{"formula": "Ga2S2Te", "sg": "I41md", "case": "neutral Te vacancy, 40-atom cell", "xc": "DFT (r2SCAN)", "mean outward shift of the defect site's first shell of neighbours [Å]": -0.351, "largest shift of a host atom [Å]": 0.412}
{"formula": "HfZr2CN2", "sg": "No. 44", "case": "Cl_N defect (site 1 of 2), Cl doping level: 25%", "xc": "revPBE", "density of states within about 0.4 eV of the Fermi level [states/eV per atom]": 0.291}
{"formula": "ordered PbHf0.5Ti0.5O3", "sg": "No. 99", "xc": "DFT (r2SCAN)", "volume [Å³ per atom]": 13.5}
{"formula": "sodium lithium carbide (Na5LiC6)", "sg": "No. 44", "xc": "DFT (PBEsol)", "volume [Å³ per atom]": 16.6}
{"formula": "Ga3PAsSb", "sg": "No. 44", "case": "(100) face, 10.1 Å slab", "xc": "HSEsol", "electron affinity [eV]": 4.01}
{"formula": "potassium sulfide (KS)", "sg": "No. 189", "case": "Br_S defect (site 2 of 2), Br doping level: 8.33%", "xc": "DFT (PBEsol)", "remark": "doubtful: the moment doesn't fit the electron count, so bands are partly filled on this k-mesh", "calculated widest gap near the Fermi level [eV]": 1.456, "calculated gap between filled and empty levels [eV]": 0.000}
{"formula": "lanthanum iron silicide (LaFe2Si2)", "sg": "No. 139", "xc": "DFT (PBE)", "formation energy [eV per atom]": -0.60}
{"formula": "strontium platinum antimonide (SrPtSb3)", "sg": "No. 42", "xc": "DFT (r2SCAN)", "density of states within about 0.4 eV of the Fermi level [states/eV per atom]": 0.451}
{"formula": "Au2Ag5PdIn2", "sg": "Pm", "xc": "SevenNet-l3i5 (machine-learned potential)", "shear modulus (Hill average) [GPa]": 11.99, "Young's modulus (Hill average) [GPa]": 34.33, "highest zone-centre vibration of the computed cell [cm⁻¹]": 162.7, "energy of mixing from AuAg3In and AuPd3In in the R3m structure [meV/atom]": -26.89, "Poisson's ratio (Hill average)": 0.432, "longitudinal speed of sound in a polycrystal [km/s]": 2.996}
{"formula": "intermetallic CoSn2", "case": "slab model of the (101) surface, thickness ≈ 8 Å, Sc substituted for the outermost Sn", "xc": "DFT (PBEsol)", "work function [eV]": 3.86}
{"formula": "potassium magnesium phosphide (KMgP)", "sg": "No. 129", "case": "V_K[0] defect, 24-atom host supercell, chemical potentials taken from the elemental phases", "xc": "DFT (LDA)", "remark": "doubtful: it includes the strain energy of another functional's geometry", "formation energy [eV]": 2.18}
{"formula": "WSeTe", "sg": "No. 156", "xc": "PBE+D3(BJ)", "calculated widest gap near the Fermi level [eV]": 0.580, "calculated gap between filled and empty levels [eV]": 0.580}
{"formula": "MgH4O2Cl2", "sg": "No. 12", "case": "Li_i[0] defect, periodic cell with 36 atoms", "xc": "DFT (PBE)", "largest shift of a host atom [Å]": 1.167}
{"formula": "Hf2V2CN3", "sg": "C2/m", "xc": "PET-MAD-S 1.6 (machine-learned potential)", "volume [Å³ per atom]": 10.4}
{"formula": "ordered Mg0.5Cd0.5Al2O4", "sg": "No. 216", "xc": "MACE-MPA-0+D3(BJ) (machine-learned potential)", "shear modulus (Hill average) [GPa]": 74.89, "Young's modulus (Hill average) [GPa]": 198.2, "elastic constant C11 [GPa]": 239.9, "elastic constant C12 [GPa]": 160.0, "elastic constant C44 [GPa]": 113.9, "highest zone-centre vibration of the computed cell [cm⁻¹]": 813.9}
{"formula": "intermetallic Sr2Ag5Zn5", "sg": "No. 183", "case": "Pd_Ag defect (6-fold site), Pd doping level: 6.67%", "xc": "DFT (PBE)", "lattice constant a [Å]": 5.711, "lattice constant c [Å]": 8.787, "mean distance from the doped site to its 6 nearest neighbours [Å]": 2.761, "change in volume per atom [%]": -0.675}
{"formula": "Hf2ZrSe4Te2", "sg": "No. 12", "case": "Sb_Se defect (next to 2 Hf and 1 Zr), Sb doping level: 25%", "xc": "LAK", "density of states within about 0.4 eV of the Fermi level [states/eV per atom]": 0.283}
{"formula": "TaNbCN", "sg": "No. 25", "case": "Ge_C defect (next to 2 Nb and 4 Ta), 1 in every 8 substituted", "xc": "DFT (PBE)", "density of states within about 0.4 eV of the Fermi level [states/eV per atom]": 0.549}
{"formula": "rutile IrO2", "case": "(001) face, 4.8 Å slab", "xc": "rVV10", "density of states within about 0.2 eV of the Fermi level [states/eV per atom]": 1.091}
{"formula": "cadmium cobalt bromide (CdCoBr4)", "case": "atomically thin sheet", "xc": "DFT (LDA)", "magnetic moment [μB per atom]": 0.50}
{"formula": "intermetallic IrNi2Au", "sg": "No. 47", "xc": "DFT (PBE)", "volume [Å³ per atom]": 13.6}
{"formula": "indium aluminum nitride (InAl2N3)", "sg": "No. 156", "case": "(11-20) face, 8.1 Å slab", "xc": "PBE+D3", "remark": "doubtful: it includes the strain energy of another functional's geometry", "surface energy [J/m²]": 1.89}
{"formula": "vanadium niobium carbide (VNbC2)", "sg": "No. 166", "case": "v_Nb[0] defect, periodic cell with 28 atoms", "xc": "DFT (r2SCAN)", "mean outward shift of the defect site's first shell of neighbours [Å]": 0.004, "largest shift of a host atom [Å]": 0.152}
{"formula": "GaPO4", "sg": "C2221", "xc": "WC", "remark": "doubtful: it includes the strain energy of another functional's geometry", "formation energy [eV per atom]": -2.16, "expt.": "GaPO4 (trigonal, P3121): formation enthalpy = -1413 kJ/mol, or -2.441 eV/atom"}